Simulation summary

[r²SCAN] YPd2ZnGa2 [P-3m1, #164]: lattice parameter along the a axis = 4.266 Å, lattice parameter c = 6.690 Å, ρ = 7.976 g/cm3, mean distance to the closest neighbouring atom = 2.631 Å, shortest nearest-neighbor distance = 2.519 Å
[HSE12s] ordered In0.5Ga0.5Bi(110) slab [C2/m, #12], 8.5 Å thick film (remark: doubtful: it includes the strain energy of another functional's geometry): surface energy per unit area = 0.38 J m-2
[PBEsol] Ti2Nb2NiCu3 [Pmm2, #25]: average DOS within approximately ±0.4 eV of the Fermi level = 0.634 states/eV per atom
[PBEsol] Hf2V3Co [R-3m, #166], Va_Hf^{0}, 24-atom supercell, referenced to the pure elements: formation energy = 4.81 eV
[r2SCAN+D3(BJ)-ATM] Sr2PdGe2 [C2/m, #12], v_Sr^{0} (11-fold site), 30-atom supercell, referenced to the pure elements (remark: doubtful: it includes the strain energy of another functional's geometry): formation energy = 3.83 eV
[HSE06] Ba2AuCu(010) slab [Amm2, #38], 11.3 Å thick film: WF = 2.77 eV
[BEEF-vdW] ordered Mg1.5Zn0.5VO4 [R-3m, #166] (remark: doubtful: it includes the strain energy of another functional's geometry): formation energy = -2.42 eV/atom
[v2-sregTM] Mn5Si3-type Y5Si3, Ga_Si, on 1 of 12 sublattice sites: average DOS within approximately ±0.4 eV of the Fermi level = 0.633 states/eV per atom
[r2SCAN+rVV10] D024 TiPd3, Au_Ti (site 2 of 2), on 1 of 12 sublattice sites (remark: doubtful): energy of substitution = 1.59 eV
[r²SCAN] LiMnIrO6(11-20) slab [P312, #149], 10.0 Å thick film: EA = 6.73 eV
[PBEsol] BaPd2Zn2 [Fmmm, #69]: mean atomic volume = 20.1 Å³ per atom
[optB88-vdW] Ca3Ni8In [R3m, #160]: average DOS within approximately ±0.4 eV of the Fermi level = 0.826 states/eV per atom